Computed values

Q: What does PBEsol give for orthorhombic In2CrSe2S2 (Imma) (ferromagnetic (110) planes stacked antiferromagnetically)?
A: The calculated band gap is 0.00 eV.

Task: estimate the LDA result for orthorhombic AuYOTe (Cmme).
Answer: calculated band gap 0.21 eV

Q: What does sX-LDA give for cubic La2SbSe (Fd-3m)?
A: The calculated band gap is 0.00 eV.

Task: estimate the PBEsol result for tetragonal Sn4Ir5Hf (P4/mmm) (at the lattice parameters of HfIr5Al4).
Answer: calculated band gap 0.00 eV